Calculated properties

Crystal; Space group; Method; Result
ZnBeTe2; P-4m2, tetragonal; strained cells' levels (r2SCAN, without spin-orbit coupling); electron deformation potential 2.0 eV
MnFeSn4; I422, tetragonal; DFT-r2SCAN; "CIELAB chroma 0.0; CIE L* 83; a* value 0.00; CIELAB b* 0.0; minimum ħω_p over polarizations 2.69 eV; median-to-maximum ratio of the plasma frequencies along the three principal axes 0.88"
Ca3ZnO4; P63mc, hexagonal; DFT-r2SCAN; atomic volume 15.1 Å^3/atom
Ca5V3O13; P63/m, hexagonal; HSE06, on the structure from r2SCAN; electronic contribution to the dielectric constant 3.23
Y2MnFeO6; P21/c, monoclinic; Boltzmann equation in r2SCAN+U; "relative contribution of phonon coherences to the lattice thermal conductivity at 300 K (BTE, r2SCAN+U) 14.93 %; mean fractional linewidth ⟨Γ/ω⟩ at T = 300 K from the r2SCAN+U phonon Boltzmann equation 2.88 %"
HgGeN2; Pna21, orthorhombic; perturbation theory (r2SCAN); high-frequency dielectric constant ε∞ used in the AMSET calculation 8.5
orthorhombic dysprosium indate; -; DFT-r2SCAN; "crystal density 8.39 g/cm^3; energy above the convex hull of competing phases 40 meV per atom"
GaSiTe; R-3m, rhombohedral; DD-r2SCANH with spin-orbit coupling; calculated band gap 1.25 eV